Calculated properties

Calculations on Cd2Mg3S6Zn (space group #156) with GGA-PBEsol (remark: without LO-TO splitting) yield a top optical phonon of 388 cm⁻¹. Calculations on Ga3In2P4Sb (space group #44) (same cell size and shape as Ga3In2As4Sb) with PET-MAD-S 1.6 (machine-learned potential) (remark: without LO-TO splitting) yield a top optical phonon of 331 cm⁻¹. With r²SCAN, we obtain for Sr2Mn2OTe2F2 (space group I4/mmm) (-0.5% uniaxial strain along [110]) (remark: without LO-TO splitting) a top optical phonon of 356 cm⁻¹. Calculations on strontium hafnium selenide (space group #2) (same cell size and shape as BaHfSe3) with PET-MAD-S 1.6 (machine-learned potential) (remark: without LO-TO splitting) yield a top optical phonon of 215 cm⁻¹. Calculations on CaLaGaSi (space group Amm2) with GGA-PBEsol (remark: without LO-TO splitting) yield a top optical phonon of 288 cm⁻¹. With HISS, we obtain for Pt2CoAl3 (space group P4/mmm) (+0.75% uniaxial strain along [110]) (remark: without LO-TO splitting) a top optical phonon of 407 cm⁻¹. Calculations on GeSiSn (space group #164) (sheared by +5.4% between the [11-20] and [1-100] axes) with r²SCAN (remark: without LO-TO splitting) yield a top optical phonon of 429 cm⁻¹. Calculations on CdMg3S2Te2 (space group Pm) with LDA (remark: without LO-TO splitting) yield a top optical phonon of 356 cm⁻¹. With PET-MAD-S 1.6+D3(BJ) (machine-learned potential), we obtain for Cu2SnBr6 (space group R-3) (remark: without LO-TO splitting) a top optical phonon of 207 cm⁻¹. Calculations on InRh2Zn (space group #123) (biaxial ε∥ = -1%, (110) plane) with HSE (remark: without LO-TO splitting) yield a top optical phonon of 218 cm⁻¹. With rVV10, we obtain for Bi4SeTe5 (space group R-3m) (-0.8% uniaxial strain along [1-100]) (remark: without LO-TO splitting) a top optical phonon of 140 cm⁻¹. Calculations on L12 Co3Pt with GGA-PBEsol (remark: without LO-TO splitting) yield a top optical phonon of 222 cm⁻¹. With r2SCAN+D3(BJ)-ATM, we obtain for BaLu2O4 (space group #227) (remark: without LO-TO splitting) a top optical phonon of 597 cm⁻¹. With GGA-PBEsol, we obtain for Al2InP3 (space group #71) (same cell size and shape as GaAl2P3) (remark: without LO-TO splitting) a top optical phonon of 377 cm⁻¹. Calculations on B4LuY3 (space group #8) (under biaxial strain of +1.6% in the (001) plane, other dimensions fixed) with MACE-MPA-0 (machine-learned potential) (remark: without LO-TO splitting) yield a top optical phonon of 857 cm⁻¹. Calculations on AgHgSr2 (space group #38) with PET-OMAD-S (machine-learned potential) (remark: without LO-TO splitting) yield a top optical phonon of 118 cm⁻¹. Calculations on Al3Au4Zn (space group P4/mmm) with PET-MAD-S 1.6 (machine-learned potential) (remark: without LO-TO splitting) yield a top optical phonon of 294 cm⁻¹. With LDA+SOC, we obtain for platinum (space group #194) (remark: without LO-TO splitting) a top optical phonon of 194 cm⁻¹. Calculations on AuInNiPd (space group #47) (biaxial ε∥ = -1%, (001) plane) with HSE (remark: without LO-TO splitting) yield a top optical phonon of 201 cm⁻¹. Calculations on MoN3NbZr (space group #156) with r²SCAN (remark: without LO-TO splitting) yield a top optical phonon of 559 cm⁻¹. Calculations on CaS2Y (space group #123) with GGA-PBEsol (remark: without LO-TO splitting) yield a top optical phonon of 302 cm⁻¹. With r²SCAN, we obtain for Al3PdSr (space group #107) (remark: without LO-TO splitting) a top optical phonon of 307 cm⁻¹. With PET-OMat-S (machine-learned potential), we obtain for Al3BN2Sb2 (space group Cm) (remark: without LO-TO splitting) a top optical phonon of 776 cm⁻¹. Calculations on Li2MgZnN2 (space group R3m) with GGA-PBEsol (remark: without LO-TO splitting) yield a top optical phonon of 552 cm⁻¹.